First-principles data

At the r2SCAN+rVV10 level, a cobalt monosilicide (111) (P213)/nickel ditelluride (0001) (P-3m1) junction shows a work of separation per unit area of 1.94 J m-2, a minimum interfacial distance of 2.47 Å and a contact potential difference (CPD) of 0.356 eV.

At the r2SCAN+rVV10 level, I41/amd TiO2(101) on Pna21 CdP2(100), fit 2 shows a work of separation per unit area of 0.654 J m-2, a minimum interfacial distance of 2.27 Å and an interface dipole potential step ΔV of 0.294 eV.

At the r2SCAN+rVV10 level, a TiAlN2(110) (P4/mmm) [rock salt (100)]/nickel subsulfide (10-11) (R32) junction, coincidence cell 2 shows a work of separation per unit area of 1.62 J m-2, a minimum interfacial distance of 2.07 Å and a contact potential difference (CPD) of -2.38 eV.

At the r2SCAN+rVV10 level, Im-3m W(110) on Im-3m Nb(110) shows a work of separation per unit area of 5.37 J m-2, a minimum interfacial distance of 2.59 Å and a contact potential difference (CPD) of 0.332 eV.

According to r2SCAN+rVV10, an yttrium oxyorthogermanate (20-1) (C2/c)/Y6WO12(10-11) (R-3) junction has a work of separation per unit area of 1.82 J m-2, a minimum interfacial distance of 2.16 Å and an interface dipole potential step ΔV of 2.00 eV.

At the r2SCAN+rVV10 level, a SiGe(110) (F-43m)/zinc phosphide (100) (P42/nmc) junction shows a work of separation per unit area of 2.06 J m-2, a minimum interfacial distance of 2.28 Å and an interface dipole potential step ΔV of 0.404 eV.

At the r2SCAN+rVV10 level, titanium aluminide (101) on an Al-terminated lithium aluminate (101) (γ-LiAlO2 structure) substrate (remark: this method failed a lab check: a work of adhesion's change between two substrates) shows an interface separation energy of 2.01 J m-2, a W_ad (capped at 2γ_metal) of 2.01 J m-2 and a Young's contact angle of 91.2 deg.

At the r2SCAN+rVV10 level, a calcium zirconate (010) (Pnma)/strontium zirconate (010) (Pnma) junction shows a work of separation per unit area of 2.87 J m-2, a minimum interfacial distance of 2.10 Å and an interface dipole potential step ΔV of 1.57 eV.

At the r2SCAN+rVV10 level, F-43m GaSb(100) on Fm-3m LiI(100) shows a work of separation per unit area of 0.416 J m-2, a minimum interfacial distance of 2.99 Å and an interface dipole potential step ΔV of 0.392 eV.

According to r2SCAN+rVV10, a gold(111) (Fm-3m)/SrMg2Sb2(0001) (P-3m1) junction (remark: this method failed a lab check: work of separation) has a work of separation per unit area of 1.37 J m-2.

At the r2SCAN+rVV10 level, a neodymium scandate (100) (Pnma)/strontium titanate (110) (Pm-3m) junction shows a work of separation per unit area of 2.94 J m-2, a minimum interfacial distance of 1.98 Å and an interface dipole potential step ΔV of -0.284 eV.

At the r2SCAN+rVV10 level, a Sr2Ru3O10(10-1) (C2/m)/YGe3(010) (Cmcm) junction shows a work of separation per unit area of 4.34 J m-2, a minimum interfacial distance of 2.10 Å and a contact potential difference (CPD) of 2.58 eV.

At the r2SCAN+rVV10 level, a zirconium trialuminide (001) (I4/mmm)/beryllium telluride (100) (F-43m) junction (remark: this method failed a lab check: work of separation) shows a work of separation per unit area of 1.78 J m-2.

At the r2SCAN+rVV10 level, Pm-3m LuPd(110) on Pm-3m ScPt3(110) shows a work of separation per unit area of 4.35 J m-2, a minimum interfacial distance of 2.63 Å and a contact potential difference (CPD) of -1.37 eV.

According to r2SCAN+rVV10, a rhodium silicide (111) (P213)/titanium dioxide (110) (P42/mnm) junction (remark: this method failed a lab check: work of separation) has a work of separation per unit area of 1.05 J m-2.

At the r2SCAN+rVV10 level, Cmcm ZrGe2(021) on P-3m1 Ag2BaS2(0001) (remark: this method failed a lab check: work of separation) shows a work of separation per unit area of 0.948 J m-2.

According to r2SCAN+rVV10, a barium oxide (100) (Fm-3m)/RbO(011) (Immm) junction has a work of separation per unit area of 0.356 J m-2, a minimum interfacial distance of 2.91 Å and an interface dipole potential step ΔV of 0.924 eV.

According to r2SCAN+rVV10, a molybdenum(100) (Im-3m)/Pd3Sn(100) (Pm-3m) junction has a work of separation per unit area of 4.02 J m-2, a minimum interfacial distance of 2.51 Å and a contact potential difference (CPD) of -0.988 eV.

At the r2SCAN+rVV10 level, an yttrium dodecaboride (110) (Fm-3m)/zinc telluride (110) (F-43m) junction (remark: this method failed a lab check: work of separation) shows a work of separation per unit area of 1.14 J m-2.

At the r2SCAN+rVV10 level, an indium nitride (10-10) (P63mc)/silicon(110) (Fd-3m) junction shows a work of separation per unit area of 2.47 J m-2, a minimum interfacial distance of 1.78 Å and an interface dipole potential step ΔV of -0.753 eV.

According to r2SCAN+rVV10, Fm-3m RbF(100) on P-3m1 La2O2S(01-11) has a work of separation per unit area of 0.473 J m-2, a minimum interfacial distance of 2.59 Å and an interface dipole potential step ΔV of -2.87 eV.

At the r2SCAN+rVV10 level, a potassium iodide (100) (Fm-3m)/HZO(001) (P21) [ferroelectric hafnia (100)] junction shows a work of separation per unit area of 0.450 J m-2, a minimum interfacial distance of 2.84 Å and an interface dipole potential step ΔV of -1.27 eV.

At the r2SCAN+rVV10 level, Pnma BaH2(011) on F-43m CdTe(110) shows a work of separation per unit area of 0.749 J m-2, a minimum interfacial distance of 1.84 Å and an interface dipole potential step ΔV of -1.47 eV.

According to r2SCAN+rVV10, Fm-3m Rh(100) on Pm-3m VIr3(100), fit 3 has a work of separation per unit area of 7.35 J m-2, a minimum interfacial distance of 2.63 Å and a contact potential difference (CPD) of -0.0944 eV.

At the r2SCAN+rVV10 level, a magnesium fluoride (110) (P42/mnm)/hafnium silicate (100) (I41/amd) junction shows a work of separation per unit area of 0.749 J m-2, a minimum interfacial distance of 2.12 Å and an interface dipole potential step ΔV of 0.771 eV.

At the r2SCAN+rVV10 level, a calcium oxide (100) (Fm-3m)/yttrium disilicate (110) (C2/m) junction, coincidence cell 2 shows a work of separation per unit area of 0.915 J m-2, a minimum interfacial distance of 2.27 Å and an interface dipole potential step ΔV of -1.67 eV.

According to r2SCAN+rVV10, a gold(111) (Fm-3m)/copper indium oxide (01-12) (R-3m) junction (remark: this method failed a lab check: work of separation) has a work of separation per unit area of 1.23 J m-2.

At the r2SCAN+rVV10 level, an actinium dihydride (111) (Fm-3m)/lithium chloride (100) (Fm-3m) junction, coincidence cell 2 (remark: this method failed a lab check: work of separation) shows a work of separation per unit area of 0.533 J m-2.

According to r2SCAN+rVV10, a calcium magnesium nitride (0001) (P-3m1)/gallium nitride (111)A (F-43m) junction, coincidence cell 2 has a work of separation per unit area of 2.56 J m-2, a minimum interfacial distance of 2.07 Å and an interface dipole potential step ΔV of -1.41 eV.

At the r2SCAN+rVV10 level, a PdCoO2(0001) (R-3m)/molybdenum monoboride (001) (I41/amd) junction, coincidence cell 2 shows a work of separation per unit area of 5.22 J m-2, a minimum interfacial distance of 2.01 Å and a contact potential difference (CPD) of 0.0635 eV.

At the r2SCAN+rVV10 level, a potassium bromide (100) (Fm-3m)/Na3AgO2(001) (Ibam) junction shows a work of separation per unit area of 0.379 J m-2, a minimum interfacial distance of 2.68 Å and an interface dipole potential step ΔV of 0.835 eV.

According to r2SCAN+rVV10, a gold(111) (Fm-3m)/tungsten(111) (Im-3m) junction has a work of separation per unit area of 3.59 J m-2, a minimum interfacial distance of 2.71 Å and a contact potential difference (CPD) of 0.984 eV.